formula	space group	case	method	remark	V/N [A^3/atom]
KAu<sub>2</sub>P	#122	+0.75% equibiaxial strain in (001)	HSE06 hybrid DFT	doubtful	32.0